Within DFT (PBEsol), B<sub>5</sub>N<sub>2</sub>Sb<sub>2</sub>As (C2, #5) is found to have a mean distance from the B site to its first shell of neighbours of 1.670 Å.

Within DFT (PBE), In<sub>3</sub>B<sub>2</sub>PSb<sub>4</sub> (R3m, #160) (remark: doubtful: the result may have an error that comes from the set-up or the analysis) is found to have a mean distance from the B site to its first shell of neighbours of 2.352 Å.